First-principles data

formula; space group; measured; theory; result
Tl2Rh2PuO6; C2/m; -; r2SCAN shifted to the HSE06 gap; "n(0) 2.74; electronic part of the relative permittivity (ε_el) 7.52; index of refraction at 589 nm 2.29; birefringence in the long-wavelength limit 0.298; refractive-index anisotropy at 589 nm 0.232; direct absorption onset at α = 1 μm⁻¹ 1.71 eV"
Ag2BiCl5; C2/c; -; r2SCAN shifted to the HSE06 gap + SOC; "n(0) 2.16; electronic part of the relative permittivity (ε_el) 4.65; index of refraction at 589 nm 2.32; birefringence in the long-wavelength limit 0.077; refractive-index anisotropy at 589 nm 0.098; direct absorption onset at α = 1 μm⁻¹ 2.61 eV"
SrAl2O4; C2, No. 5; SrAl2O4 (P21): refractive index 1.649 (at 589 nm, least principal value); r2SCAN shifted to the HSE06 gap; "n(0) 1.63; electronic part of the relative permittivity (ε_el) 2.65; index of refraction at 589 nm 1.64; birefringence in the long-wavelength limit 0.017; refractive-index anisotropy at 589 nm 0.017; Abbe value 60"
Y2Pa2Se7; Imm2, No. 44; -; r2SCAN shifted to the HSE06 gap; "n(0) 4.17; electronic part of the relative permittivity (ε_el) 17.4; index of refraction at 589 nm 3.43; birefringence in the long-wavelength limit 1.693; refractive-index anisotropy at 589 nm 0.464; direct absorption onset at α = 1 μm⁻¹ 0.48 eV"
CaLaTiO4; Aem2, No. 39; -; r2SCAN+U shifted to the HSE06 gap; "n(0) 2.22; electronic part of the relative permittivity (ε_el) 4.92; index of refraction at 589 nm 2.92; birefringence in the long-wavelength limit 0.189; refractive-index anisotropy at 589 nm 1.097; direct absorption onset at α = 1 μm⁻¹ 2.00 eV"
SrAgAsO4; Imma, No. 74; -; r2SCAN shifted to the HSE06 gap; "n(0) 1.90; electronic part of the relative permittivity (ε_el) 3.61; index of refraction at 589 nm 1.95; birefringence in the long-wavelength limit 0.026; refractive-index anisotropy at 589 nm 0.043; Abbe value 27"
La2H4S; R-3m, No. 166; -; r2SCAN shifted to the HSE06 gap; "n(0) 2.43; electronic part of the relative permittivity (ε_el) 5.91; index of refraction at 589 nm 2.57; birefringence in the long-wavelength limit 0.075; refractive-index anisotropy at 589 nm 0.083; Abbe value 13"
Cs2Li2SiS4; P-1, No. 2; -; r2SCAN+rVV10 shifted to the HSE06 gap; "n(0) 1.95; electronic part of the relative permittivity (ε_el) 3.79; index of refraction at 589 nm 2.00; birefringence in the long-wavelength limit 0.023; refractive-index anisotropy at 589 nm 0.028; Abbe value 25"
Fr2AgIrF6; Fm-3m; -; r2SCAN shifted to the HSE06 gap; "n(0) 1.71; electronic part of the relative permittivity (ε_el) 2.92; index of refraction at 589 nm 1.73; Abbe value 49; direct absorption onset at α = 1 μm⁻¹ 5.50 eV; calculated absorption threshold measured from the band-gap energy 2.00 eV"
CaAg2(SeO3)2; C2/m, No. 12; -; r2SCAN shifted to the HSE06 gap; "n(0) 2.01; electronic part of the relative permittivity (ε_el) 4.03; index of refraction at 589 nm 2.06; birefringence in the long-wavelength limit 0.200; refractive-index anisotropy at 589 nm 0.218; Abbe value 25"
MgFeBr4; C2/m, No. 12; -; r2SCAN+U+rVV10 shifted to the HSE06 gap; "n(0) 1.92; electronic part of the relative permittivity (ε_el) 3.70; index of refraction at 589 nm 1.97; birefringence in the long-wavelength limit 0.062; refractive-index anisotropy at 589 nm 0.073; Abbe value 28"
C2H5NS; P2_1/c, No. 14; -; r2SCAN+rVV10 shifted to the HSE06 gap; "n(0) 1.79; electronic part of the relative permittivity (ε_el) 3.20; index of refraction at 589 nm 1.84; birefringence in the long-wavelength limit 0.315; refractive-index anisotropy at 589 nm 0.362; Abbe value 22"
kremersite ((NH4)2FeCl5·H2O); -; refractive index 1.78 (at 589 nm, single value); r2SCAN+U+rVV10 shifted to the HSE06 gap; "n(0) 1.79; electronic part of the relative permittivity (ε_el) 3.20; index of refraction at 589 nm 1.85; birefringence in the long-wavelength limit 0.019; refractive-index anisotropy at 589 nm 0.019; Abbe value 14"
Tl2RuCl6; I4/mmm, No. 139; -; r2SCAN+rVV10 shifted to the HSE06 gap; "n(0) 2.25; electronic part of the relative permittivity (ε_el) 5.07; index of refraction at 589 nm 2.54; birefringence in the long-wavelength limit 0.116; refractive-index anisotropy at 589 nm 0.225; direct absorption onset at α = 1 μm⁻¹ 1.58 eV"
C14H18Cl2N2O2; P-1, No. 2; -; r2SCAN+rVV10 shifted to the HSE06 gap; "n(0) 1.79; electronic part of the relative permittivity (ε_el) 3.21; index of refraction at 589 nm 1.85; birefringence in the long-wavelength limit 0.382; refractive-index anisotropy at 589 nm 0.460; Abbe value 17"
Na3SbSe3; P2_13, No. 198; -; r2SCAN+rVV10 shifted to the HSE06 gap; "n(0) 2.46; electronic part of the relative permittivity (ε_el) 6.05; index of refraction at 589 nm 2.76; Abbe value 4.3; direct absorption onset at α = 1 μm⁻¹ 2.79 eV; calculated absorption threshold measured from the band-gap energy 0.07 eV"